Simulation summary

According to r2SCAN, a Ga atom (neighbours O at 1.83, 1.88 and 1.90 Å; H at 1.84 Å; nearest metal Ga at 2.75 Å; 1.64 Å from the defect) at an O vacancy holding one H (charge 0; as H on metal; the missing O was bonded to 3 Ga; nearest metals Ga at 1.6 Å, Ga at 1.9 Å, Ga at 2.1 Å, Ga at 3.6 Å and Ga at 3.6 Å) in amorphous Ga-Zn oxide (Ga:Zn = 2:1) (remark: a learned potential made the glass; this form is never the stable one in HSE06) has a spin-up minus spin-down s-electron count in the atomic PAW sphere of 0.051 electrons, a p-projected spin density integrated over the atomic PAW sphere of 0.051 electrons and a d-orbital spin population in the atom's PAW sphere of 0.012 electrons. According to PBE0-D3(BJ), the gas-phase reaction SiH2Cl2 → SiHCl + HCl (remark: not checked against measurements; the saddle lies below the separated products) has an enthalpy of activation, ΔH‡, at T = 298 K for one step of 280.7 kJ mol⁻¹ and an entropy of activation at 298 K and 1 bar (one step) of 21 J/(mol K).